First-principles data

r2SCAN+rVV10 gives HoN(100) with a Zr2InN(0001) overlayer a smallest cross-interface atomic separation of 2.33 Å and an interface dipole (ID) of 2.04 eV.

r2SCAN+rVV10 predicts that MgCN2(01-12) with an Ag(111) overlayer has a smallest cross-interface atomic separation of 2.56 Å and an interface dipole (ID) of 0.826 eV.

r2SCAN+rVV10 gives B4C(010) with a Cr(100) overlayer a smallest cross-interface atomic separation of 1.86 Å.

r2SCAN+rVV10 predicts that R-3m Bi(0001) on F-43m SiGe(110) has a smallest cross-interface atomic separation of 2.72 Å and an interface dipole (ID) of -0.988 eV.

r2SCAN+rVV10 gives Zn2SnO4(001) [spinel (100)] with a NbO(100) overlayer a smallest cross-interface atomic separation of 2.09 Å and an interface dipole (ID) of -0.0822 eV.

r2SCAN+rVV10 predicts that CaPtF6(01-12) with a hexagonal C(0001) overlayer has a smallest cross-interface atomic separation of 2.76 Å and an interface dipole (ID) of -0.720 eV.

r2SCAN+rVV10 predicts that Ge(100) with an AlInAs2(100) [zincblende (110)] overlayer, lattice match 3 has a smallest cross-interface atomic separation of 2.39 Å and an interface dipole (ID) of -0.0805 eV.

r2SCAN+rVV10 predicts that FeSe2(001) with an Ag(111) overlayer, lattice match 3 has a smallest cross-interface atomic separation of 2.72 Å and an interface dipole (ID) of -0.239 eV.

r2SCAN+rVV10 predicts that Pm-3m ScPt(110) on Pmc21 AlInN2(100) [wurtzite (11-20)] has a smallest cross-interface atomic separation of 1.99 Å and an interface dipole (ID) of -0.285 eV.

r2SCAN+rVV10 predicts that CuInTe2(001) with a ZrN(100) overlayer has a smallest cross-interface atomic separation of 2.87 Å and an interface dipole (ID) of -3.38 eV.

r2SCAN+rVV10 predicts that Fm-3m Cu(100) on I4/mmm Ba4As2O(001) has a smallest cross-interface atomic separation of 2.69 Å and an interface dipole (ID) of 2.37 eV.

r2SCAN+rVV10 gives Ba2In2O5(100) with a Co2MnSn(100) overlayer a smallest cross-interface atomic separation of 1.80 Å.

r2SCAN+rVV10 gives LaGaO3(100) with a TaNi2(001) overlayer a smallest cross-interface atomic separation of 1.82 Å and an interface dipole (ID) of 1.16 eV.

r2SCAN+rVV10 predicts that Te2SO7(010) with a ScGe(111) overlayer has a smallest cross-interface atomic separation of 2.04 Å and an interface dipole (ID) of -1.29 eV.

r2SCAN+rVV10 gives CaCO3(0001) with an ErSb(100) overlayer a smallest cross-interface atomic separation of 2.19 Å and an interface dipole (ID) of 0.528 eV.

r2SCAN+rVV10 gives AgAlTe2(110) with a VB2(10-12) overlayer a smallest cross-interface atomic separation of 2.13 Å and an interface dipole (ID) of -0.600 eV.